According to r2SCAN on HSE06 geometries, silicon-site vanadium complexed with silicon-site phosphorus in 4H-SiC [P63mc] (4H polytype, charge 0, spin 1, on the quasi-cubic site of Si and the quasi-cubic site of Si, about C1 symmetry, nucleus: Si with 4 C at 1.85 to 1.90 Å, 3.09 Å from the atom with the most spin) (remark: the isotropic part lacks core polarization) has an isotropic ²⁹Si hyperfine parameter A_iso of -19.5 MHz and an anisotropic ²⁹Si hyperfine constant b (A∥ = a + 2b) of -1.14 MHz.